| Compound | Symmetry | System | Theory | Remark | Result |
|---|---|---|---|---|---|
| Si dangling bond backed by two Si and one Ge near the SiO2/Si0.5Ge0.5(001) interface, with the Si0.5Ge0.5 strained to Si | - | 0.8 Å into the Si0.5Ge0.5 from interface 2, total charge 0, reaction: Si-H + NH3 → Si-NH2 + H2 | RPBE | one path at one site in one model; may include a change elsewhere in the stack; not checked against measurements | energy of the initial state relative to the neutral passivated site alone and NH3 in the gas 1.47 eV; energy of the transition state relative to the neutral passivated site alone and NH3 in the gas 2.45 eV; energy of the final state relative to the neutral passivated site alone and NH3 in the gas 1.44 eV |
| SiN:H (Si-rich, amorphous, H content 13 at.%, model Si52N56H16) | - | one HF molecule | r²SCAN+rVV10 | not checked against measurements; the glass is a bond-switching model; for the intact gas, which may also react with the glass | solution energy at the lowest site (from the free gas, negative if bound, median over 5 cells) -0.67 eV; solution energy at the lowest site with zero-point energy (from the free gas, negative if bound, median over 5 cells) -0.61 eV |
| (101)-oriented alpha-cristobalite SiO2 with a silanol number of 4.9 OH/nm2 (all single silanols) | - | reaction O-In(acac)2* + H2O → O-In(OH)(acac)* + Hacac (co-reactant's ligand exchange; following O-H* + In(acac)3 → O-In(acac)2* + Hacac; the grafted In is bonded to one O and one OH of the surface), lateral cell size 1.63 nm² | transition-state theory on r²SCAN+rVV10 | this method missed its lab check on barriers; a higher saddle may lie on the way; a lower path may exist; the products lie above the transition state | log10 of the rate constant of crossing the barrier in s⁻¹ (from the adsorbed state, 400 °C) 5.8 |
| Ni3Si | Pm-3m | vacancy-assisted Sc migration, from substitutional Sc on the Ni sublattice plus an Ni vacancy, the most stable pair having Sc on an Si site | RPBE on r²SCAN geometries | not checked against measurements; an upper bound; activation energies built on it missed their lab check | migration barrier (in all three dimensions) 1.11 eV; top of the highest hop in which the guest moves (above the lowest guest-vacancy pair) 0.02 eV |